First-principles data

DFT (PBE) gives an Alᵢ[0] center in Al₂O₃ (alumina) (R3m) (supercell size: 35 atoms, chemical potential limit: Al-rich) a formation energy E_f of 6.13 eV.
DFT (PBEsol) gives a neutral F vacancy in LaH2F (P6/mmm) (32-atom cell, from the pure elements) a formation energy E_f of 6.41 eV.
DFT-LDA predicts that a Znᵢ[0] center in ZnCdIn₄O₈ (F-43m) (pure-element reservoirs, 28-atom supercell) (remark: doubtful: it includes the strain energy of another functional's geometry) has a formation energy E_f of 2.00 eV.
MACE-MPA-0 (machine-learned potential) gives a V_Si[0] center in alpha-ThSi2-type lanthanum disilicide (supercell size: 30 atoms, chemical potential limit: La-rich) a formation energy E_f of -0.70 eV.
PET-MAD-S 1.6 (machine-learned potential) predicts that a V_La[0] center in LaRh₃B₂ (P6/mmm) (pure-element reservoirs, 36-atom supercell) has a formation energy E_f of 1.37 eV.
DFT (PBEsol) predicts that a V_C[0] center (site 1 of 2) in graphite (carbon) (P6₃/mmc) ((0001) biaxial strain ε = +3%, 48-atom cell, relative to the pure elements) (remark: doubtful: it includes the strain energy of another functional's geometry) has a formation energy E_f of 8.40 eV.
Tersoff (force field) gives a V_Ge[0] center in lonsdaleite germanium (pure-element reservoirs, 36-atom supercell) a formation energy E_f of 3.60 eV. When Ge (Fd-3m) is measured, the vacancy formation energy is 2.01 eV (from quenched-in thermal acceptors, quenching and annealing).
PET-OMat-S (machine-learned potential) gives a V_In[0] center in rock salt indium nitride (Fm-3m) (supercell size: 32 atoms, chemical potential limit: In-rich) a formation energy E_f of 3.20 eV.
MACE-MPA-0 (machine-learned potential) predicts that a V_Ta[0] center (site 1 of 2) in Ta₂WMoS₈ (Pmm2) (pure-element reservoirs, 24-atom supercell) (remark: doubtful: it includes the strain energy of another functional's geometry) has a formation energy E_f of 5.24 eV.
MEAM (force field) predicts that a neutral Ti interstitial in Ti (Fm-3m) (36-atom cell, from the pure elements) has a formation energy E_f of 2.48 eV.
PET-MAD-S 1.6 (machine-learned potential) predicts that an Auᵢ[0] center in Au₆Cu (R-3m) (supercell size: 28 atoms, chemical potential limit: Cu-rich) has a formation energy E_f of 2.45 eV.
PBE+D3 predicts that a neutral Al vacancy (site 1 of 2) in InGa3Al2N6 (Cm) (36-atom cell, from the pure elements) (remark: doubtful: it includes the strain energy of another functional's geometry) has a formation energy E_f of 9.07 eV.